DFT results

one Ir atom on a free-standing trigonal-prismatic (1H) MoS2 monolayer with two adjacent S top-bottom pairs missing, at its adsorption site
functional: r²SCAN+rVV10
Bader charge of Ir: -0.48 e
Hirshfeld moment of Ir: 0.80 μB
net spin moment: 3 μB
shortest Ir-Mo distance: 2.41 Å
shortest Ir-S distance: 2.47 Å

reaction RuOCl2(g) + e⁻ → RuOCl⁻(g) + Cl(g)
functional: r²SCAN-D4//ωB97X-D3(BJ)
remark: not checked against measurements; a ground state's spin is unsure
thermochemical threshold energy at 0 K: 1.29 eV

hydroxylated m-ZrO2(-111) with 4.5 bridging OH/nm², reaction [C2H5O]* + HfCl4 → Cl* + [C2H5O]HfCl3 at a full inhibitor layer of ethanol (bound by EtOH + OH* → C2H5O* + H2O; 4.5 per nm²), less one molecule per cell,, 1.33 nm² supercell
functional: ωB97M-V//r²SCAN+rVV10
remark: not checked against measurements
reaction energy (from the separated reactants to the separated products): -0.27 eV

amorphous SiO2 with 4.1 OH/nm², reaction O-H* + HfI4 → O-HfI3* + HI at a full inhibitor layer of trimethoxy(propyl)silane (bound by Si(nPr)(OMe)3 + H* → SiC5H13O2* + CH4O; 2.8 per nm²), supercell area 1.45 nm², p_gas = 10 Pa
functional: transition-state theory on optB88-vdW//r²SCAN+rVV10
remark: not checked against measurements; one patch of a glass that a learned potential made; the slab has a lower form; with estimated vibrations
log10 of the net rate per site in s⁻¹, ignoring competing reactions (150 °C): -15.8
log10 of the net rate per site in s⁻¹, ignoring competing reactions (250 °C): -13.0
log10 of the net rate per site in s⁻¹, ignoring competing reactions (350 °C): -11.1